According to r2SCAN, an O atom (bonded to 4 Zn at 1.94 to 2.05 Å) in amorphous In-Zn oxide (In:Zn = 1:3) (defect-free, quenched sample 7) (remark: such values missed their lab check; a learned potential made the glass) has a C_Q (e²qQ/h) of ¹⁷O of 2.16 MHz and an EFG asymmetry parameter η of 0.54.
According to HSE06 on r2SCAN geometries, an O atom (bonded to 1 Ga and 3 Zn; 2.92 Å from the defect) at an O vacancy (charge +2; the missing O was bonded to 1 Ga and 3 Zn; nearest metals Zn at 1.8 Å, Zn at 2.1 Å, Zn at 2.3 Å, Ga at 2.5 Å and Zn at 3.2 Å) in amorphous GaZnO_x (Ga/Zn = 1/5) (remark: such values missed their lab check; a learned potential made the glass) has a C_Q (e²qQ/h) of ¹⁷O of -3.53 MHz.